ordered AlTa$_{0.5}$Nb$_{0.5}$O$_{4}$ (Cm, monoclinic), (001) biaxial strain, ε = -1%
functional: GGA-PBE
E(ε) − E(0): 2.124 meV atom⁻¹
avg. in-plane stress (+ = tension): -2.589 GPa

cuprite Cu$_{2}$O, (111) biaxial strain, ε = +2.4%
functional: GGA-PBE
lowest ω$_{opt}$(Γ) (< 0 if imaginary): 69.92 cm^-1

AlBiO$_{3}$ (Pmm2, orthorhombic), pressure: 3 GPa
functional: GGA-PBE
volume: 12 A^3/atom

Ge$_{5}$Si (P-3m1, trigonal), (0001) biaxial strain, ε = -1%
functional: LDA
E(ε) − E(0): 2.718 meV atom⁻¹
avg. in-plane stress (+ = tension): -2.095 GPa

HfSTe (R3m, rhombohedral)
functional: PBE+D3(BJ)
mass density: 7.296 g/cm³
average nearest-neighbor distance: 2.646 Å
a: 3.741 Å
lattice parameter c: 19.05 Å
Hf-site bond length averaged over the 3 nearest neighbours: 2.527 Å

ordered TiGe$_{0.25}$Si$_{1.75}$ (C2, monoclinic), uniaxial strain ε = +3% along [001]
functional: PET-OMat-S (machine-learned potential)
volume: 15 A^3/atom

NbRuO$_{4}$ (Cmmm, orthorhombic)
functional: GGA-PBE
a: 6.697 Å
length of lattice vector b: 6.736 Å
lattice parameter c: 3.047 Å
mass density: 6.233 g/cm³
average nearest-neighbor distance: 2.014 Å
d$_{min}$(O–first shell): 2.006 Å

Ta2NbN3 (R32)
functional: GGA-PBEsol
remark: without LO-TO splitting
highest optical phonon frequency at Γ: 582 cm^-1

AuPt$_{2}$ (P-3m1, trigonal)
functional: GGA-PBE
volume: 16 A^3/atom

LiCH$_{3}$O$_{3}$ (Pna2$_{1}$, orthorhombic)
functional: r2SCAN+rVV10
remark: without LO-TO splitting
highest optical phonon frequency at Γ: 3485 cm^-1

ordered InSe$_{0.5}$S$_{0.5}$ (Cm, monoclinic)
functional: PBE+D3(BJ)
volume: 28 A^3/atom

Sn3N4 (I-43d)
functional: r²SCAN
volume: 15 A^3/atom